Computed values

At the r2SCAN meta-GGA level, FrBi(CO₃)₂ (space group C2/c, no. 15) shows a first-neighbor distance r(C–O) of 1.24 Å, a first-neighbor distance r(Bi–O) of 2.33 Å and a first-neighbor distance r(Fr–O) of 3.09 Å.
According to r2SCAN meta-GGA, Ca₂La₃NpN₆ (space group P1̄, no. 2) has a first-neighbor distance r(Np–N) of 2.10 Å, a first-neighbor distance r(La–N) of 2.45 Å and a first-neighbor distance r(Ca–N) of 2.59 Å.
According to r2SCAN meta-GGA, Ca₂Ni₆GeC (space group R3̄m, no. 166) has a first-neighbor distance r(Ni–C) of 1.88 Å, a first-neighbor distance r(Ni–Ge) of 2.39 Å and a first-neighbor distance r(Ca–Ni) of 2.85 Å.
At the r²SCAN+U level, LiMo₂O₄ (space group C2/c, no. 15) shows a first-neighbor distance r(Mo–O) of 2.02 Å and a first-neighbor distance r(Li–O) of 2.04 Å.